Computed values

According to PBEsol ΔSCF on r2SCAN+rVV10 geometries, a surface Ru atom (bonded to 9 Ru, and to O and C of the adsorbate; level with the adsorbate-free surface's top heavy atom; one of 2 alike) beside the adsorbed product of the step Ru(dmbd)(CO)3 → Ru(dmbd)(CO)2* + CO* (dmbd = 2,3-dimethylbutadiene) on Ru(0001) (clean surface) (coverage 0.99 × 10¹⁴ cm⁻²) (remark: its lab check passed, but had no case like this; the product may have lower forms) has a BE(Ru 3d5/2) relative to the Fermi edge with single-line experimental calibration of 279.84 eV and a Ru 3d5/2 chemical shift referenced to the substrate's own Ru 3d5/2 line of -0.15 eV.